Simulation summary

Task: estimate the HSE06 result for WIrGa in F4̄3m, No. 216.
Answer: calculated minimum direct energy gap 0.53 eV

Q: What does r2SCAN+rVV10 give for VO₂(ClO₂) in Cmc2₁, No. 36 (remark: without LO-TO splitting)?
A: The top zone-centre optical mode is 1053 cm-1.

Task: estimate the r2SCAN+rVV10 result for Ag₅VS₄Cl₂ in Amm2, No. 38.
Answer: electron effective mass m* 0.54 mₑ

Experimentally, BaAl2O4 (P63) has a refractive index of 1.683 (at 589 nm).
Q: What does r2SCAN, of the electrons alone, at long wavelengths give for BaAl2O4 in R3?
A: The refractive index n is 1.657 and the birefringence δ is 0.026.